Q: What does rev-vdW-DF2//r2SCAN+rVV10 give for the etch step (*NH)(*O)2SiF + HF(g) + NH3(g) → (*NH)(*O)SiF2 + *OH + NH3(g) (HF breaking the Si-O back bond, with NH3 as the proton's relay; NH in place of one of the site's O neighbours) on (101)-oriented α-cristobalite SiO$_{2}$ with 4.9 single surface silanol groups per square nanometer (lateral cell size: 1.63 nm²) (remark: r2SCAN+rVV10 missed its lab check on barriers; a barrierless path may exist; the saddle may be that of another motion)?
A: The E(TS) − E(separated reactants) is -0.26 eV and the activation barrier in the backward direction from an intermediate is 0.13 eV.

Task: estimate the r2SCAN on r2SCAN+rVV10 geometries result for the reaction Ti-O + H2 → Ti-H + H-O of one molecule with one Ti-O bond in TiO$_{2}$ with an amorphous structure (lowest of all such bonds tested) (remark: barely checked against measurements; a learned potential made the glass; probably about 0.2 eV too low, to judge by coupled cluster on molecules; the search is unsure in glasses with a metal; reducing the cations instead may be far more favourable; the attacked bond doesn't fully break).
Answer: transition-state energy relative to the gas-phase molecule and pristine glass 1.26 eV

Q: What does optB88-vdW//r2SCAN+rVV10 give for the reaction MoO2Cl2 → MoOCl2* + O* at a full inhibitor layer of butanethiol (bound by BuSH → C4H9S* + ½ H2; 6.1 per nm²) on bare Co(0001) (1.47 nm² cell) (remark: not checked against measurements; the inhibitors move aside, over an unknown barrier; the top may be a constrained point on the way into the layer)?
A: The apparent barrier (transition state vs. separated reactants) is 2.18 eV and the TS energy on the inhibited surface relative to that on the uninhibited surface, each at its best site is 3.68 eV.

Task: estimate the r2SCAN+rVV10 result for the reaction [C11H19O2]* + HfCp(NMe2)3 → NMe2* + [C11H19O2]Hf(C5H5)(NMe2)2 (HfCp(NMe2)3 = (cyclopentadienyl)tris(dimethylamido)hafnium) at a full inhibitor layer of 2,2,6,6-tetramethyl-3,5-heptanedione (enol) (bound by Hthd + NH2* → C11H19O2* + NH3; 1.7 per nm²) on amorphous Si$_{3}$N$_{4}$ surface with 4.3 NH$_{2}$ nm⁻² and 4.3 NH nm⁻² (1.16 nm² periodic slab model) (remark: not checked against measurements; from a constrained structure, not a true saddle; its edge-sharing tetrahedra may be unusually reactive; one patch of a glass that a learned potential made; the slab has a lower form).
Answer: apparent barrier (transition state vs. separated reactants) 6.86 eV and activation barrier from the adsorbed state 7.59 eV